{"compound": "ZnRu₂Si", "space_group": "Cmcm", "method": "r2SCAN", "DOS at E_F [per eV per atom]": 0.41}
{"compound": "AlNiHo", "space_group": "P6̄2m", "method": "r2SCAN", "average Bader volume per Ho atom [Å³]": 16.2, "average Bader volume per Ni atom [Å³]": 22.6, "average Bader volume per Al atom [Å³]": 14.1}
{"compound": "Ir₃Rh₃Mo₂", "space_group": "Amm2", "method": "r2SCAN", "R at λ = 450 nm [%]": 67, "R at λ = 550 nm [%]": 65, "R at λ = 633 nm [%]": 64, "R at λ = 650 nm [%]": 64}
{"compound": "Pd₇La₃Sb₄", "space_group": "C2/m", "method": "r2SCAN", "plasma energy [eV]": 2.52, "root-mean-square Fermi velocity [×10⁵ m/s]": 3.28, "λ × ρ_0 [×10⁻¹⁶ Ω m²]": 27.7, "lowest free-carrier plasma energy [eV]": 1.92, "largest principal value of ω_p [eV]": 3.30, "ρλ along the most favorable axis [×10⁻¹⁶ Ω m²]": 17.0}
{"compound": "Ir₂Ti₂Y", "space_group": "I4/mmm", "method": "r2SCAN", "NN Ti–Ir separation [Å]": 2.54, "NN Y–Ir separation [Å]": 3.26}
{"compound": "Zn2Mn(PO4)2", "space_group": "P21/c", "method": "r2SCAN+U", "magnetization M [μ_B/atom]": 0.00}
{"compound": "CoCrV", "space_group": "P4/nmm", "method": "r2SCAN", "worst-axis resistivity scaling figure of merit ρ_0 × λ [×10⁻¹⁶ Ω m²]": 63.8}
{"compound": "CoFeYSi₂", "space_group": "I4̄m2", "method": "r2SCAN", "bare conduction-electron plasma energy E_p [eV]": 4.12, "minimum principal-axis bare plasma energy ħω_p,min [eV]": 3.70, "lowest plasmon frequency [eV]": 18.07, "plasmonic FOM (−Re ε/Im ε) at 633 nm": 0.07, "fraction of incident sunlight absorbed by an opaque specimen [%]": 50, "luminous transmittance of a 10 nm thick film [%]": 40}
{"compound": "Al₂ZnSe₂S₂", "space_group": "Pm", "method": "r2SCAN", "modulus of rigidity [GPa]": 25.4, "Young's modulus [GPa]": 63.9, "negative ratio of transverse to axial strain": 0.26, "density [g/cm³]": 3.51, "bulk modulus B [GPa]": 43.3, "universal anisotropy": 0.49}
{"compound": "NpRb₂Br₄Cl₂", "space_group": "C2/m", "method": "r2SCAN+rVV10", "magnetization M [μ_B/atom]": 0.33}
{"compound": "La8Ir4Ag", "space_group": "C2/m", "method": "r2SCAN", "formation energy from the elements [eV per atom]": -0.64}
{"compound": "IrNi₅Hf₂", "space_group": "Pbam", "method": "r2SCAN", "E_coh with spin-orbit coupling [eV per atom]": 5.71}
{"compound": "BaCaZn17", "space_group": "R3m", "method": "r2SCAN", "Zn–Zn nearest-neighbor distance [Å]": 2.58, "NN Ca–Zn separation [Å]": 3.15, "NN Ba–Zn separation [Å]": 3.26}
{"compound": "InZn₂PdSr", "space_group": "Imm2", "method": "r2SCAN", "strontium electric field gradient (V_zz) [×10²¹ V/m²]": 4.01, "EFG asymmetry parameter η at the Sr site": 0.19, "unsigned quadrupole coupling constant (QCC) of Sr [MHz]": 29.6, "position of the highest-frequency peak in the strontium NQR spectrum [MHz]": 4.92, "palladium electric field gradient (V_zz) [×10²¹ V/m²]": -3.20, "EFG asymmetry parameter η at the Pd site": 0.90}
{"compound": "Ag4MnSb2S6", "space_group": "P21/c", "method": "r2SCAN", "number of electrons in occupied 4d states per Ag atom": 9.8, "occupied Ag 4d band centre relative to the VBM [eV]": -3.67, "number of electrons in occupied 3d states per Mn atom": 5.3, "occupied Mn 3d band centre relative to the VBM [eV]": -2.73, "number of electrons in occupied 5s states per Sb atom": 1.8, "occupied Sb 5s band centre relative to the VBM [eV]": -8.71}
{"compound": "SrBi2S4", "space_group": "Cmcm", "method": "r2SCAN+rVV10", "mean Bader charge on strontium atoms [e]": 1.56, "mean Bader charge on bismuth atoms [e]": 1.40, "mean Bader charge on sulfur atoms [e]": -1.09}
{"compound": "NiCoZr₄As₂", "space_group": "Pm", "method": "r2SCAN", "number of electrons in occupied 4s states per As atom": 1.5, "band center ε_4s − E_F of occupied As states [eV]": -12.01, "number of electrons in occupied 4p states per As atom": 3.8, "band center ε_4p − E_F of occupied As states [eV]": -4.13}
{"compound": "Fe₃MnCa₄O₁₀", "space_group": "P2₁/c", "method": "HSE06", "maximum absolute site-projected moment within Fe spheres [Bohr magnetons]": 3.98, "maximum absolute site-projected moment within Mn spheres [Bohr magnetons]": 3.20, "maximum absolute site-projected moment within O spheres [Bohr magnetons]": 0.17}
{"compound": "La₄SiSbS₂", "space_group": "P2/m", "method": "r2SCAN+rVV10", "number of electrons in occupied 5d states per La atom": 2.0, "band center ε_5d − E_F of occupied La states [eV]": -2.67, "number of electrons in occupied 4f states per La atom": 0.2, "band center ε_4f − E_F of occupied La states [eV]": -1.98, "number of electrons in occupied 3p states per Si atom": 3.0, "band center ε_3p − E_F of occupied Si states [eV]": -1.19}
{"compound": "WYbBa₂O₆", "space_group": "P1̄", "method": "r2SCAN+U", "volume [Å3/atom]": 14.7}
{"compound": "Al₆AuSr₂Si₄", "space_group": "R3̄m", "method": "r2SCAN", "calculated band gap including spin-orbit coupling [eV]": 0.00}
{"compound": "YCu9Ag2", "space_group": "R-3m", "method": "r2SCAN", "number of electrons in occupied 4d states per Y atom": 2.3, "band center ε_4d − E_F of occupied Y states [eV]": -2.96, "number of electrons in occupied 3d states per Cu atom": 9.8, "band center ε_3d − E_F of occupied Cu states [eV]": -3.06, "number of electrons in occupied 4d states per Ag atom": 9.9, "band center ε_4d − E_F of occupied Ag states [eV]": -4.85}
{"compound": "Li₂FeP₂O₈", "space_group": "P1̄", "method": "r2SCAN+U", "m_e* (DOS) [m_e]": 17, "electron effective density of states (Nc) at 300 K [cm⁻³]": 1.7e+21, "energy separation to the next conduction band of the same spin [eV]": 1.34, "effective mass of holes [m_e]": 3.7, "hole DOS effective mass [m_e]": 11, "effective valence band density of states (300 K) [cm⁻³]": 9.2e+20}
{"compound": "Rh₂RuLa₈", "space_group": "C2/m", "system": "Ru-99 Mossbauer data", "method": "r2SCAN", "Ru IS vs. Ru metal [mm/s]": 0.29, "nuclear quadrupole coupling constant of ruthenium [mm/s]": -0.46, "ruthenium electric field gradient (V_zz) [×10²¹ V/m²]": -5.95, "EFG asymmetry parameter η at the Ru site": 0.59}